DFT results

[AM05] ZrTaC(110) slab in C2/m, no. 12, 9.1-Å-thick slab: DOS within ~0.2 eV of EF = 0.741 states/eV per atom
[r2SCAN] MgGaAlSe2Te2 in P1, Bi substituting for Se (site 1 of 2), 1 in 10: total magnetization of the cell = 1 μ_B, maximum site-projected spin moment = 0.308 μ_B
[r2SCAN] Mg3Zn4O7 in C2, no. 5, neutral interstitial O, 28-atom supercell, elemental reference states: E_form = 1.62 eV
[HSE06] Cs4FeO3 in P-1, no. 2: calculated widest DOS gap near the Fermi level EF = 1.921 eV, calculated energy gap between occupied and unoccupied states = 1.921 eV, maximum site-projected spin moment = 3.407 μ_B
[HSE06] L12 MnPt3, substitutional Pb impurity at the Mn site, substituted fraction x = 1/8 (remark: doubtful): DOS within ~0.4 eV of EF = 0.488 states/eV per atom
[rev-vdW-DF2] Sc3NiC4 in Immm, no. 71, substitutional W impurity at the Sc site (8-fold site), substituted fraction x = 1/12: DOS within ~0.4 eV of EF = 0.366 states/eV per atom
[optB88-vdW] Cu3Au-type Pt3Sn: DOS within ~0.4 eV of EF = 0.338 states/eV per atom
[SCAN+rVV10] Co7Cu in R-3m, no. 166: DOS within ~0.4 eV of EF = 0.664 states/eV per atom, electron spin polarization in an energy window around EF = -60.19 %, maximum site-projected spin moment = 1.856 μ_B
[HSE06] stannite Cu2CdSnSe4 in I-42m, Au substituting for Cu, 1 in 10: calculated widest DOS gap near the Fermi level EF = 0.613 eV, calculated energy gap between occupied and unoccupied states = 0.613 eV [experimental value: undoped Cu2CdSnSe4 (tetragonal, I-42m): band gap = 0.89 eV]
[rev-vdW-DF2] WIr5Al4 in P4/mmm, no. 123: calculated band gap Eg = 0.00 eV
[MS1] Ru2Rh2Co5 in Imm2, no. 44 (remark: doubtful: it includes the strain energy of another functional's geometry): enthalpy of mixing ΔH_mix from the I4/mmm end members Rh4Co5 and Ru4Co5 = 13.85 meV per atom
[r2SCAN] W2MoVO8(010) slab in Cmmm, no. 65, 3.4-Å-thick slab (remark: doubtful): electron spin polarization in an energy window around EF = 7.36 %, maximum site-projected spin moment = 1.951 μ_B
[PBEsol] CoAs2O6(10-11) slab in P-31m, no. 162, 6.1-Å-thick slab (remark: not the ground state): electron affinity (EA) = 5.69 eV
[HSEsol] Ti5GaSi2 in I4/mcm: DOS within ~0.4 eV of EF = 0.793 states/eV per atom
[LDA] AuAg6Zn2, (110) thin film, slab thickness of about 11 Å, surface indexed in the ordered cell: DOS within ~0.2 eV of EF = 0.225 states/eV per atom
[HSE06] V3GaC2 in P63/mmc, no. 194, substitutional Sn impurity at the Ga site, substituted fraction x = 1/8: DOS within ~0.4 eV of EF = 0.392 states/eV per atom
[r2SCAN] wurtzite GaAs in P63mc, no. 186, substitutional Hg impurity at the Ga site, substituted fraction x = 1/18: ΔE_sub = 1.80 eV
[PET-OMat-S (machine-learned potential)] La4Ag3Sn in I4/mmm, no. 139: G_Hill = 15.61 GPa, modulus of elasticity (Hill average) = 42.28 GPa, C11 = 73.12 GPa, C12 = 30.99 GPa, C13 = 41.73 GPa, C33 = 59.30 GPa
[PBEsol] Co3PtNi3(10-10) slab in P63/m, no. 176, 11.5-Å-thick slab: total magnetic moment per atom = 1.12 Bohr magnetons per atom
[PET-MAD-S 1.6 (machine-learned potential)] MgLaAgIn in F-43m, no. 216: G_Hill = 7.00 GPa, modulus of elasticity (Hill average) = 20.11 GPa, C11 = 71.41 GPa, C12 = 44.97 GPa, C44 = 4.44 GPa, Poisson's ratio (Hill) = 0.438
[HSE06] In6O in R-3m, no. 166, substitutional F impurity at the O site, substituted fraction x = 1/4 (remark: doubtful): DOS within ~0.4 eV of EF = 0.333 states/eV per atom
[PBEsol] Sr4SbBr5 in C2/m, no. 12: polycrystalline transverse sound velocity = 1.492 km/s, θD from elastic constants = 147.7 K
[PBEsol] AgHg2BSe4 in I-4: formation energy from the elements = -0.12 eV per atom
[PBEsol] AlB3P2As2 in P3m1, no. 156, substitutional Se impurity at the P site (site 1 of 2), substituted fraction x = 1/8: ΔE_sub = 1.70 eV